Simulation summary

At the DFT (r2SCAN) level, LiV2F6 in P-31c, No. 163 shows a magnetization M of 0.6 Bohr magnetons per atom.
According to r²SCAN+rVV10, SrPdTl2 in Cmcm, No. 63 has a magnetization M of 0.0 Bohr magnetons per atom.
According to DFT (r2SCAN), ZrSb2 in Pnnm has a magnetization M of 0.0 Bohr magnetons per atom.
At the r²SCAN+rVV10 level, NbAs2 in C2/m shows a magnetization M of 0.0 Bohr magnetons per atom.
At the DFT (r2SCAN) level, Ba5CdPb3 in P63/mcm shows a magnetization M of 0.0 Bohr magnetons per atom.
At the DFT (r2SCAN) level, K2LiNi3O8 in R-3m, No. 166 shows a magnetization M of 0.1 Bohr magnetons per atom.
At the DFT (r2SCAN) level, CsPSO6 in P21/m shows a magnetization M of 0.0 Bohr magnetons per atom.
At the DFT (r2SCAN) level, Ag2CoO2 in P-3m1, No. 164 shows a magnetization M of 0.0 Bohr magnetons per atom.
At the DFT (r2SCAN) level, Li5Co3As4 in P-42m, No. 111 shows a magnetization M of 0.2 Bohr magnetons per atom.
According to DFT (r2SCAN), Mg7Sn2S11 in Immm, No. 71 has a magnetization M of 0.0 Bohr magnetons per atom.
According to DFT-PBE, CrB3 in R-3m has a magnetization M of 0.0 Bohr magnetons per atom.
According to DFT (r2SCAN), Ni2Hg15O3 in C2/m, No. 12 (remark: the magnetic order is undecided) has a magnetization M of 0.0 Bohr magnetons per atom.